Calculated properties

With DFT-r2SCAN, we obtain for the Σ9 (114)[1-10] symmetric tilt grain boundary in bcc W (mode I loading normal to the GB, 0 K, lateral lattice clamped, bicrystal with 34 sites, narrowest span 4.5 Å, interboundary distance 13 Å, 520 eV cutoff) a mean lateral stress (at the highest normal stress, tension positive) of 18.6 GPa and a shear stress on the boundary plane (at the highest normal stress) of 0.0 GPa. With DFT-r2SCAN, we obtain for bcc Mo Σ3(111)[1-10] STGB (interstitial N at the boundary) (GB area per N atom 0.17 nm², pulled perpendicular to the GB at 0 K with Poisson contraction suppressed, GBs spaced 14 Å apart in a 30-site bicrystal of minimum transverse size 4.5 Å) (remark: a rearranged structure's, as it gave way in part first, so it may depend much on the loading steps) a mean lateral stress (at the highest normal stress, tension positive) of 20.1 GPa and a shear stress on the boundary plane (at the highest normal stress) of 0.0 GPa.